Co3Ti3Te2O16 (Cm, No. 8) / r2SCAN+U / V/N 11.6 Å³/atom
UNpN4 (R-3m) / DFT-r2SCAN / V/N 12.0 Å³/atom
MgAg4In2 (P63/mmc, No. 194) / DFT-r2SCAN / V/N 19.6 Å³/atom
Ca3Sc2HfAs6 (C2/m, No. 12) / DFT-r2SCAN / V/N 23.1 Å³/atom
Y4RhIr2 (R-3m, No. 166) / DFT-r2SCAN / V/N 22.4 Å³/atom
Pd4Ga (Fdd2) / DFT-r2SCAN / V/N 14.9 Å³/atom
Ca4Ni3Ga (Pmm2, No. 25) / DFT-r2SCAN / V/N 23.0 Å³/atom
Ca8Pd2Ag (Cm, No. 8) / DFT-r2SCAN / V/N 31.8 Å³/atom
CuCrSnSe4 (Imma) / DFT-r2SCAN / V/N 22.1 Å³/atom
Cs3AuBrF (P21/m, No. 11) / r2SCAN+rVV10 / V/N 44.6 Å³/atom
RbRu(HF2)F4 (P1, No. 1) / DFT-r2SCAN / V/N 15.3 Å³/atom
Ti12Ga3Ge (Pmmm, No. 47) / DFT-r2SCAN / V/N 16.2 Å³/atom